r²SCAN predicts that ordered Ca<sub>2</sub>Mg<sub>0.5</sub>Zn<sub>0.5</sub>Ga [R-3m, rhombohedral] has a real part of the dielectric function at 633 nm of -3.6 and an imaginary relative permittivity (2nk) at 633 nm of 13.